compound & space group & case & method & remark & result \\
\hline
exchange reaction RhF6(g) + Si2H6(g) → RhHF5(g) + SiH3SiH2F(g) & - & - & ωB97X-D3(BJ) & - & length of the reacting Rh–F bond in the first reactant 1.81 angstrom; MBO of the reacting Rh–F bond in reactant 1 0.90; Hirshfeld stockholder charge of the first reactant's rhodium atom 1.05 e; internuclear distance of the reacting Si–H bond in the second reactant 1.49 angstrom; Mayer bond order of the second reactant's reacting silicon–hydrogen bond 0.95; Si Hirshfeld charge (reaction site, second reactant) 0.2 e \\
amorphous multicomponent oxide with In, Ga and Zn cations in a mole ratio of 3:1:2 & - & In atom (bonded to 7 O; 3.87 Å from the defect) at an O vacancy (charge +2; the missing O was bonded to 2 In and 2 Zn; nearest metals Zn at 1.9 Å, In at 2.2 Å, In at 2.3 Å, Zn at 2.5 Å and In at 3.6 Å) & r2SCAN & not checked against measurements; a learned potential made the glass; without the cell's charged background, about 0.2 eV higher per unit of positive charge; with the core hole its sign may differ & In 1s BE shift (initial state only) vs. mean In BE of the defect-free film 0.09 eV; initial-state In 1s core-level shift (CLS) from the same atom's binding energy in the pristine structure 0.22 eV \\
(310) twin boundary of monoclinic HfO2 & - & - & PBEsol & not checked against measurements; a lower structure may exist & work of separation 2.57 J/m² \\
copper dialuminide & I4/mcm & Mo_Al center & PBEsol + defect scattering theory & not checked against measurements & isotropic average of the dilute-limit defect resistivity per at.% 18.1 μΩ cm per at.% \\